Relaxed structures from a DFT study of an O vacancy near the interface of Al2O3 on In-terminated InP(001)

They can include metastable forms and reference structures, such as a clean host or a free molecule. Learned potentials proposed many of the starting structures, and made any amorphous part.

A reaction's end (Al58H3In56O97P48, charge +1), relaxed in r2SCAN:
262
Lattice="11.8136 0 0 0 11.8136 0 0.3338 0.4991 31.6408" pbc="T T T"
In 6.468 5.711 0.011
In 0.502 0.142 0.07
O 7.915 10.872 0.1
In 8.995 3.057 0.157
In 2.762 3.314 0.221
In 11.51 6.304 0.164
In 6.076 0.043 0.422
In 8.931 9.24 0.906
In 2.938 9.092 1.01
P 4.527 4.752 1.545
P 7.418 1.779 1.703
P 10.297 4.652 1.696
P 1.551 1.718 1.817
P 1.363 7.405 1.844
P 7.325 7.491 1.762
P 10.655 10.783 1.862
P 4.563 10.641 2.037
In 5.9 3.274 3.144
In 8.971 0.307 3.201
In 11.828 3.195 3.184
In 3.072 6.067 3.215
In 8.852 6.092 3.252
In 0.053 9.106 3.313
In 2.98 0.329 3.382
In 5.982 8.985 3.366
P 4.549 1.773 4.744
P 10.377 1.769 4.75
P 1.556 4.612 4.684
P 7.389 4.635 4.74
P 10.371 7.574 4.715
P 7.513 10.563 4.681
P 4.43 7.574 4.783
P 1.562 10.552 4.792
In 6.008 0.213 6.164
In 11.848 0.238 6.191
In 3.01 3.176 6.215
In 8.888 3.193 6.227
In 0.082 6.11 6.158
In 5.95 6.115 6.231
In 8.933 9.076 6.197
In 3.011 9.085 6.271
P 1.535 1.69 7.684
P 7.446 1.679 7.7
P 4.476 4.64 7.708
P 10.41 4.658 7.673
P 1.522 7.579 7.694
P 7.442 7.612 7.681
P 4.526 10.571 7.685
P 10.397 10.552 7.682
In 3.017 0.213 9.148
In 8.938 6.138 9.138
In 8.923 0.199 9.166
In 5.96 3.158 9.159
In 11.867 3.164 9.154
In 3.002 6.11 9.167
In 5.974 9.079 9.168
In 11.856 9.061 9.151
P 4.486 1.685 10.643
P 10.413 1.666 10.645
P 7.463 4.65 10.608
P 4.502 7.571 10.636
P 1.524 10.54 10.616
P 1.512 4.653 10.652
P 10.4 7.588 10.663
P 7.455 10.537 10.663
In 5.986 0.228 12.11
In 2.99 3.161 12.087
In 8.935 3.175 12.072
In 6.008 6.114 12.106
In 2.981 9.034 12.054
In 8.917 9.046 12.135
In 11.866 11.979 12.129
In 11.867 6.115 12.155
P 4.516 4.612 13.55
P 4.476 10.496 13.493
P 1.522 1.685 13.578
P 7.474 1.73 13.572
P 10.394 4.604 13.623
P 1.521 7.628 13.635
P 7.476 7.556 13.65
P 10.37 10.513 13.641
In 3.027 11.972 14.94
In 3.07 6.118 14.974
In 5.988 9.134 15.005
In 8.911 0.246 15.068
In 5.951 3.14 15.061
In 11.814 3.078 15.096
In 8.922 6.026 15.138
In 11.799 9.023 15.159
P 4.666 1.405 16.444
P 1.668 4.54 16.403
P 4.588 7.555 16.488
P 1.449 10.696 16.504
P 7.309 10.712 16.502
P 7.411 4.549 16.639
P 10.389 1.61 16.663
P 10.462 7.389 16.713
In 3.064 2.833 17.644
In 2.921 8.992 17.606
In 8.845 9.085 17.632
In 6.328 6.409 17.972
In 0.49 5.94 18.093
In 0.289 0.448 18.233
In 8.817 2.971 18.15
O 1.369 7.782 18.351
In 6.011 0.313 18.466
O 7.272 8.097 18.634
O 1.435 2.107 18.775
O 7.734 1.401 19.14
O 4.373 3.346 19.167
H 9.62 4.049 19.246
O 8.492 10.276 19.418
O 2.503 9.817 19.564
O 4.176 0.642 19.748
O 3.361 6.096 19.729
Al 0.964 8.711 19.757
O 5.491 10.201 19.786
O 0.618 4.754 19.872
Al 7.031 9.304 19.921
O 11.124 9.317 19.892
Al 4.539 4.857 20.01
O 6.037 5.83 19.989
Al 1.051 3.037 20.212
O 11.505 11.77 20.159
Al 3.844 10.793 20.326
Al 9.971 10.756 20.334
Al 4.304 2.24 20.729
O 0.272 7.311 20.848
Al 7.9 1.465 20.951
O 11.355 2.538 20.967
O 6.182 2.204 21.099
O 2.517 3.006 21.212
Al 3.094 6.847 21.239
O 9.475 0.537 21.328
H 2.415 8.334 21.3
Al 0.45 5.66 21.375
O 7.114 8.278 21.403
O 4.688 4.049 21.596
Al 6.175 6.74 21.553
Al 10.885 8.519 21.581
O 8.47 3.123 21.672
O 9.506 9.735 21.728
Al 11.315 0.874 21.812
O 3.152 10.657 22.033
Al 10.208 3.352 22.095
Al 6.632 3.707 22.113
O 7.239 11.971 22.107
O 2.091 5.694 22.163
O 4.535 6.975 22.199
O 4.213 1.214 22.321
O 10.873 5.019 22.298
O 1.194 0.943 22.55
Al 3.023 4.101 22.61
O 6.872 5.465 22.563
O 9.826 7.486 22.608
O 0.363 9.279 22.589
Al 8.386 8.653 22.716
Al 2.151 9.347 22.74
Al 5.893 1.087 22.797
Al 2.812 0.382 22.998
Al 8.893 11.534 23.003
O 10.783 11.565 23.264
O 10.924 2.379 23.409
O 6.42 2.697 23.555
Al 10.189 6.091 23.627
O 1.558 3.769 23.765
O 2.817 8.121 23.829
O 4.104 4.767 23.901
O 8.448 10.039 23.918
Al 0.976 2.089 23.953
O 7.576 7.731 24.03
Al 11.747 10.342 24.017
O 8.739 1.166 24.116
Al 3.773 6.578 24.057
Al 7.162 6.049 24.261
O 1.758 10.365 24.31
O 8.891 5.229 24.421
O 2.743 1.27 24.539
O 6.073 0.45 24.562
O 11.671 6.409 24.568
Al 7.242 1.767 24.793
Al 1.119 5.138 24.885
O 5.286 6.882 24.888
Al 10.217 1.65 25.062
Al 2.348 8.99 25.324
Al 8.115 8.98 25.327
O 12.006 1.427 25.384
Al 5.009 4.513 25.396
O 6.741 4.769 25.408
O 2.554 5.987 25.407
O 10.956 9.585 25.388
O 6.31 9.578 25.603
O 9.404 7.613 25.767
Al 8.472 4.145 25.884
Al 11.313 7.792 25.893
O 10.159 3.334 25.952
Al 6.03 11.26 26.038
Al 3.648 1.389 26.067
O 4.594 2.935 26.131
Al 5.372 8.183 26.104
O 7.764 2.518 26.238
O 9.676 0.475 26.449
O 1.186 8.326 26.427
O 3.687 8.748 26.407
O 0.995 4.288 26.45
O 4.512 11.796 26.728
O 8.549 9.738 26.921
Al 10.218 10.541 26.892
Al 0.705 0.983 26.979
O 4.473 5.305 27.001
Al 11.358 3.599 27.238
Al 2.59 5.079 27.157
O 11.063 6.523 27.187
Al 9.298 6.649 27.245
O 12.025 11.178 27.225
O 2.346 1.438 27.302
O 6.549 7.452 27.259
O 8.62 5.05 27.432
O 6.889 12.099 27.384
Al 8.385 1.292 27.571
Al 2.566 8.072 27.795
Al 4.791 3.627 27.901
O 11.493 1.997 28.025
O 1.898 6.412 28.125
Al 5.543 6.313 28.276
Al 7.636 8.86 28.279
O 3.048 3.781 28.366
O 10.787 9.427 28.407
Al 5.359 12.145 28.533
O 4.857 2.053 28.619
O 6.143 4.611 28.639
Al 12.052 6.128 28.56
O 4.138 7.521 28.555
O 6.057 9.679 28.627
O 8.565 2.672 28.746
O 8.827 7.477 28.67
O 11.639 4.427 28.821
Al 0.385 10.371 28.765
Al 3.037 1.906 28.94
Al 7.876 4.248 28.908
O 1.972 9.518 28.867
O 9.201 12.111 28.997
O 3.66 11.932 29.331
Al 10.633 1.231 29.409
Al 5.155 8.544 29.585
Al 10.003 8.406 29.682
O 11.454 7.117 29.803
O 8.459 9.545 29.778
O 6.117 7.088 29.931
O 11.774 11.717 29.886
Al 3 10.497 29.983
Al 8.043 11.218 29.992
O 6.439 12.023 30.008
O 1.717 2.151 30.139
Al 0.552 3.496 30.178
O 8.122 4.831 30.609
O 10.897 2.484 30.722
O 4.149 9.363 30.72
H 4.275 3.007 30.853
O 1.274 4.746 31.188
O 10.382 8.46 31.431
O 2.1 10.84 31.442

A reaction's end (Al58H3In56O97P48, charge +1), relaxed in r2SCAN:
262
Lattice="11.8136 0 0 0 11.8136 0 0.3338 0.4991 31.6408" pbc="T T T"
In 6.444 5.722 0.002
In 0.5 0.148 0.069
O 7.896 10.873 0.111
In 8.98 3.068 0.154
In 2.753 3.322 0.223
In 11.511 6.299 0.167
In 6.063 0.051 0.433
In 8.92 9.24 0.903
In 2.923 9.093 0.994
P 4.522 4.753 1.547
P 7.415 1.784 1.705
P 10.293 4.649 1.697
P 1.55 1.717 1.817
P 1.361 7.404 1.844
P 7.316 7.488 1.759
P 10.651 10.781 1.857
P 4.55 10.634 2.033
In 5.899 3.277 3.144
In 8.971 0.306 3.196
In 11.824 3.192 3.183
In 3.071 6.068 3.215
In 8.848 6.091 3.247
In 0.049 9.105 3.309
In 2.977 0.326 3.383
In 5.976 8.983 3.362
P 4.553 1.766 4.74
P 10.381 1.761 4.749
P 1.56 4.605 4.68
P 7.394 4.631 4.741
P 10.374 7.567 4.71
P 7.516 10.556 4.674
P 4.436 7.567 4.784
P 1.564 10.544 4.792
In 6.016 0.208 6.159
In 11.853 0.232 6.19
In 3.017 3.171 6.211
In 8.896 3.187 6.225
In 0.089 6.104 6.153
In 5.958 6.11 6.232
In 8.939 9.072 6.191
In 3.017 9.077 6.269
P 1.548 1.679 7.68
P 7.459 1.667 7.697
P 4.488 4.629 7.705
P 10.424 4.647 7.67
P 1.533 7.566 7.693
P 7.455 7.604 7.679
P 10.406 10.541 7.679
P 4.54 10.559 7.679
In 3.033 0.2 9.14
In 11.883 3.154 9.149
In 8.955 6.13 9.132
In 11.868 9.049 9.146
In 8.936 0.188 9.165
In 5.975 3.147 9.155
In 3.016 6.096 9.167
In 5.99 9.073 9.165
P 10.436 1.65 10.641
P 4.506 1.665 10.635
P 7.486 4.635 10.6
P 4.523 7.557 10.63
P 1.544 10.524 10.608
P 1.534 4.632 10.654
P 10.42 7.573 10.66
P 7.472 10.525 10.666
In 3.001 9.018 12.046
In 6.005 0.219 12.114
In 3.01 3.129 12.084
In 8.96 3.161 12.065
In 6.037 6.102 12.095
In 8.939 9.032 12.132
In 11.893 11.964 12.124
In 11.887 6.098 12.151
P 4.552 4.58 13.524
P 4.49 10.481 13.488
P 1.553 1.652 13.59
P 7.503 1.72 13.57
P 10.421 4.583 13.619
P 7.507 7.536 13.647
P 1.551 7.605 13.63
P 10.403 10.496 13.635
In 3.105 6.074 14.943
In 6.002 9.111 14.986
In 3.052 11.937 14.968
In 5.988 3.139 15.062
In 11.84 3.055 15.093
In 8.959 6.008 15.14
In 8.94 12.042 15.057
In 11.826 9 15.15
P 4.723 1.385 16.429
P 1.722 4.493 16.392
P 4.612 7.507 16.456
P 1.465 10.654 16.543
P 7.346 10.678 16.473
P 10.408 1.601 16.663
P 7.439 4.558 16.654
P 10.522 7.35 16.712
In 2.91 8.9 17.564
In 8.892 9.054 17.586
In 3.112 2.779 17.656
In 6.363 6.435 17.989
In 0.565 5.87 18.098
In 0.281 0.425 18.237
In 8.869 2.998 18.162
In 6.132 0.336 18.431
O 1.36 7.776 18.461
O 7.319 8.122 18.665
O 1.465 2.06 18.77
O 7.794 1.44 19.156
O 4.391 3.375 19.158
H 9.685 4.076 19.247
O 8.656 10.265 19.34
O 3.274 9.782 19.464
O 4.269 0.729 19.68
O 3.314 6.078 19.695
O 0.632 4.683 19.88
O 5.862 10.477 19.944
Al 4.516 4.881 20.009
O 6.014 5.851 19.985
Al 0.812 8.334 19.997
Al 7.214 9.341 19.968
O 11.153 9.259 20.043
H 2.9 9.135 20.127
Al 1.076 2.972 20.214
O 11.551 11.738 20.176
Al 10.036 10.724 20.37
Al 4.203 10.967 20.466
Al 4.34 2.258 20.714
O 11.749 7.09 20.915
Al 7.916 1.457 20.969
O 11.371 2.511 20.978
O 6.191 2.199 21.12
O 2.541 2.962 21.217
Al 2.984 6.925 21.162
O 9.495 0.516 21.331
Al 0.395 5.511 21.424
O 7.083 8.273 21.427
Al 6.124 6.749 21.548
O 4.688 4.038 21.586
O 8.466 3.107 21.692
Al 10.745 8.451 21.677
O 9.393 9.702 21.727
Al 11.331 0.85 21.831
O 3.166 10.596 21.968
Al 10.196 3.286 22.115
Al 6.621 3.708 22.127
O 2.058 5.68 22.127
O 4.459 6.973 22.136
O 7.265 11.987 22.148
O 4.234 1.053 22.269
O 10.823 4.937 22.373
O 1.208 0.907 22.553
Al 3.008 4.105 22.585
O 6.829 5.477 22.572
Al 2.077 9.263 22.559
O 9.694 7.452 22.696
O 0.267 9.144 22.672
Al 5.899 1.08 22.816
Al 8.294 8.645 22.779
Al 8.891 11.522 23.02
Al 2.794 12.081 23.028
O 10.782 11.509 23.238
O 10.933 2.31 23.406
O 6.406 2.696 23.568
O 1.537 3.758 23.743
Al 10.144 6.052 23.659
O 2.761 8.101 23.731
O 4.081 4.762 23.873
Al 1.004 2.059 23.952
Al 3.73 6.572 23.991
O 8.428 10.039 23.955
Al 11.743 10.31 24.02
O 8.75 1.161 24.136
O 7.492 7.746 24.098
O 1.773 10.392 24.195
Al 7.113 6.049 24.279
O 2.762 1.265 24.522
O 8.834 5.225 24.451
O 6.073 0.454 24.581
O 11.636 6.388 24.571
Al 7.247 1.766 24.8
Al 1.098 5.128 24.871
O 5.228 6.866 24.865
Al 10.222 1.656 25.082
Al 2.342 8.997 25.218
O 12.015 1.428 25.391
Al 4.962 4.545 25.39
O 6.696 4.773 25.431
O 2.534 5.983 25.374
Al 8.092 8.985 25.368
O 10.944 9.601 25.408
O 6.292 9.594 25.627
O 9.389 7.625 25.773
O 10.148 3.343 25.949
Al 8.439 4.151 25.901
Al 11.299 7.798 25.878
Al 3.638 1.404 26.068
O 4.555 2.963 26.129
Al 5.353 8.181 26.073
Al 6.018 11.272 26.06
O 7.75 2.522 26.249
O 3.669 8.772 26.323
O 0.982 4.293 26.443
O 1.187 8.346 26.35
O 9.672 0.487 26.469
O 4.503 11.819 26.743
O 8.543 9.752 26.946
Al 10.214 10.551 26.903
Al 0.697 0.997 26.994
O 4.442 5.329 27.001
Al 2.568 5.096 27.147
Al 11.346 3.614 27.239
O 11.056 6.549 27.189
O 6.543 7.458 27.232
O 12.015 11.193 27.233
O 2.338 1.453 27.304
Al 9.288 6.661 27.251
O 8.613 5.061 27.441
O 6.879 12.111 27.402
Al 8.375 1.301 27.586
Al 2.554 8.109 27.725
Al 4.769 3.65 27.894
O 11.481 2.014 28.03
O 1.887 6.449 28.092
Al 5.528 6.33 28.25
Al 7.637 8.87 28.296
O 3.026 3.803 28.367
O 10.784 9.436 28.419
O 4.133 7.57 28.487
Al 5.35 12.177 28.545
O 4.844 2.08 28.62
O 6.129 4.628 28.622
Al 12.051 6.151 28.555
O 6.07 9.689 28.648
O 8.818 7.484 28.681
O 8.551 2.687 28.753
O 11.638 4.448 28.816
O 1.971 9.54 28.831
Al 0.378 10.385 28.77
Al 3.026 1.928 28.943
Al 7.856 4.261 28.91
O 9.187 12.125 29.015
O 3.654 11.953 29.34
Al 10.622 1.246 29.416
Al 5.136 8.554 29.565
Al 10.003 8.41 29.693
O 11.455 7.128 29.808
O 8.464 9.553 29.796
O 6.073 7.084 29.919
O 11.765 11.734 29.889
Al 2.99 10.506 29.965
Al 8.028 11.225 30.001
O 6.428 12.044 30.018
O 1.705 2.166 30.14
Al 0.542 3.513 30.175
O 8.1 4.841 30.611
O 10.886 2.503 30.722
O 4.128 9.363 30.704
H 4.26 3.024 30.843
O 1.267 4.759 31.19
O 10.378 8.452 31.444
O 2.081 10.834 31.424

A reaction's end (Al58H3In56O97P48, charge +1), relaxed in r2SCAN:
262
Lattice="11.8136 0 0 0 11.8136 0 0.3338 0.4991 31.6408" pbc="T T T"
In 6.472 5.718 0.011
In 0.507 0.132 0.08
O 7.921 10.867 0.107
In 8.995 3.058 0.159
In 2.768 3.324 0.228
In 11.505 6.311 0.17
In 6.081 0.04 0.428
In 8.941 9.243 0.924
In 2.945 9.088 1.017
P 4.529 4.766 1.544
P 7.416 1.786 1.702
P 10.295 4.656 1.696
P 1.551 1.724 1.816
P 1.361 7.411 1.847
P 7.324 7.498 1.763
P 10.658 10.794 1.87
P 4.562 10.647 2.039
In 5.902 3.287 3.143
In 8.973 0.322 3.205
In 11.831 3.206 3.185
In 3.074 6.078 3.218
In 8.854 6.103 3.253
In 0.058 9.118 3.318
In 2.982 0.342 3.383
In 5.985 8.997 3.37
P 4.549 1.79 4.739
P 10.376 1.788 4.749
P 1.556 4.628 4.683
P 7.387 4.652 4.738
P 10.368 7.592 4.711
P 7.513 10.58 4.68
P 4.429 7.591 4.782
P 1.562 10.57 4.792
In 6.011 0.237 6.162
In 11.849 0.26 6.191
In 3.013 3.196 6.214
In 8.89 3.217 6.227
In 0.085 6.135 6.154
In 5.953 6.136 6.231
In 8.936 9.1 6.198
In 3.012 9.107 6.271
P 1.534 1.716 7.679
P 7.443 1.707 7.695
P 4.477 4.664 7.704
P 10.411 4.689 7.664
P 1.515 7.61 7.691
P 7.441 7.638 7.676
P 4.523 10.6 7.678
P 10.394 10.581 7.681
In 3.016 0.241 9.146
In 11.868 3.198 9.144
In 8.946 6.173 9.133
In 8.924 0.236 9.164
In 5.963 3.187 9.159
In 3 6.14 9.156
In 5.971 9.11 9.16
In 11.852 9.094 9.155
P 4.479 1.719 10.64
P 10.41 1.715 10.636
P 1.51 4.688 10.641
P 7.474 4.681 10.596
P 4.494 7.603 10.618
P 1.517 10.581 10.616
P 7.448 10.575 10.647
P 10.398 7.622 10.666
In 2.964 9.053 12.043
In 11.865 0.227 12.123
In 5.983 0.263 12.101
In 2.986 3.203 12.082
In 8.945 3.223 12.082
In 6.017 6.155 12.076
In 8.908 9.093 12.127
In 11.871 6.145 12.155
P 4.539 4.646 13.521
P 4.457 10.528 13.466
P 1.503 1.759 13.591
P 7.473 1.766 13.559
P 10.385 4.668 13.641
P 7.458 7.599 13.625
P 1.509 7.663 13.638
P 10.367 10.576 13.611
In 3.097 6.157 14.932
In 3.011 12.009 14.905
In 5.972 9.172 14.978
In 8.897 0.276 15.057
In 11.767 3.132 15.132
In 5.962 3.18 15.052
In 11.712 9.029 15.147
In 8.971 6.172 15.161
P 4.728 1.362 16.402
P 1.799 4.486 16.379
P 4.566 7.601 16.488
P 1.4 10.749 16.454
P 7.293 10.735 16.486
P 7.442 4.589 16.605
P 10.359 1.645 16.681
P 10.513 7.446 16.75
In 2.907 9.106 17.547
In 3.102 2.694 17.631
In 8.835 9.085 17.555
In 6.336 6.419 17.924
In 0.258 0.457 18.218
In 8.791 3.007 18.166
O 1.414 7.807 18.319
In 1.435 5.784 18.406
In 6.039 12.095 18.452
O 7.271 8.095 18.603
O 1.455 2.073 18.805
O 7.727 1.397 19.145
O 4.333 3.337 19.177
H 9.527 4.025 19.348
O 8.494 10.261 19.394
O 2.498 9.839 19.551
O 4.189 0.636 19.742
O 3.221 6.023 19.743
Al 0.973 8.714 19.73
O 5.496 10.186 19.785
O 5.94 5.88 19.95
Al 7.042 9.286 19.896
O 11.139 9.279 19.901
O 0.679 4.664 19.99
Al 4.517 4.833 20.021
O 11.496 11.736 20.145
Al 1.073 2.945 20.281
Al 9.965 10.716 20.318
Al 3.853 10.787 20.323
Al 4.315 2.215 20.741
O 0.355 7.279 20.859
Al 7.899 1.443 20.952
O 11.351 2.487 20.998
O 6.183 2.203 21.108
O 9.47 0.503 21.33
O 2.542 2.938 21.265
Al 3.039 6.844 21.288
H 2.461 8.359 21.284
Al 0.441 5.627 21.437
O 7.119 8.257 21.384
Al 6.165 6.732 21.533
O 4.679 4.047 21.602
Al 10.908 8.488 21.572
O 8.469 3.09 21.705
O 9.515 9.694 21.711
Al 11.308 0.816 21.804
O 3.155 10.644 22.032
Al 10.206 3.313 22.121
Al 6.65 3.682 22.131
O 7.237 11.958 22.113
O 2.093 5.667 22.221
O 4.521 6.936 22.165
O 4.228 1.181 22.329
O 10.859 4.986 22.327
O 6.868 5.451 22.541
O 1.185 0.908 22.556
Al 3.029 4.063 22.64
O 9.845 7.456 22.597
O 0.371 9.255 22.593
Al 8.398 8.626 22.697
Al 2.157 9.34 22.744
Al 5.898 1.063 22.817
Al 2.814 0.366 22.999
Al 8.89 11.519 23.006
O 10.781 11.533 23.259
O 10.921 2.364 23.445
O 6.415 2.678 23.573
Al 10.175 6.073 23.645
O 1.555 3.737 23.781
O 2.817 8.095 23.819
O 4.11 4.736 23.921
O 8.453 10.014 23.902
Al 0.962 2.058 23.963
O 7.587 7.707 24.015
Al 11.747 10.317 24.019
O 8.741 1.142 24.129
Al 3.761 6.543 24.077
Al 7.142 6.034 24.253
O 1.761 10.34 24.315
O 8.875 5.206 24.423
O 2.742 1.248 24.543
O 6.078 0.427 24.574
O 11.668 6.384 24.574
Al 7.245 1.744 24.807
Al 1.112 5.11 24.895
O 5.29 6.879 24.864
Al 10.213 1.637 25.084
Al 2.348 8.962 25.321
Al 8.119 8.96 25.314
O 12.003 1.396 25.398
Al 5.013 4.463 25.409
O 6.734 4.754 25.407
O 2.546 5.966 25.41
O 10.956 9.565 25.392
O 6.313 9.559 25.593
O 9.406 7.589 25.759
Al 8.466 4.133 25.891
Al 11.312 7.773 25.898
O 10.156 3.321 25.969
Al 3.643 1.357 26.076
O 4.596 2.898 26.146
Al 5.373 8.167 26.094
Al 6.034 11.236 26.05
O 7.763 2.505 26.247
O 1.186 8.304 26.427
O 3.687 8.719 26.402
O 9.671 0.46 26.464
O 0.993 4.266 26.461
O 4.511 11.768 26.735
O 8.546 9.718 26.911
Al 10.216 10.524 26.897
Al 0.703 0.963 26.994
O 4.469 5.28 26.996
Al 2.586 5.058 27.167
O 11.06 6.509 27.193
Al 9.294 6.636 27.247
O 6.544 7.433 27.25
O 12.023 11.157 27.233
O 2.345 1.416 27.31
Al 11.356 3.582 27.253
O 8.61 5.041 27.436
O 6.889 12.084 27.392
Al 8.382 1.28 27.587
Al 2.562 8.052 27.798
Al 4.788 3.605 27.916
O 11.491 1.979 28.035
O 1.892 6.393 28.129
Al 5.54 6.299 28.273
Al 7.627 8.849 28.272
O 3.046 3.761 28.372
O 10.778 9.415 28.41
Al 5.357 12.119 28.543
O 4.856 2.03 28.633
O 6.135 4.598 28.644
Al 12.046 6.114 28.57
O 4.132 7.499 28.556
O 6.04 9.665 28.606
O 8.82 7.469 28.666
O 8.55 2.664 28.755
O 11.635 4.413 28.831
Al 0.38 10.352 28.774
Al 7.869 4.242 28.914
O 1.968 9.497 28.871
Al 3.035 1.885 28.951
O 9.201 12.105 29.011
O 3.655 11.911 29.335
Al 10.64 1.214 29.424
Al 5.149 8.532 29.579
Al 9.989 8.398 29.685
O 11.441 7.107 29.808
O 8.443 9.536 29.771
O 6.122 7.082 29.923
O 11.776 11.699 29.895
Al 2.994 10.477 29.988
Al 8.045 11.209 30.003
O 6.436 12 30.016
O 1.711 2.134 30.142
Al 0.553 3.485 30.189
O 8.122 4.833 30.61
O 10.896 2.474 30.73
O 4.147 9.346 30.72
H 4.265 3.016 30.845
O 1.277 4.742 31.188
O 10.38 8.467 31.429
O 2.098 10.825 31.447
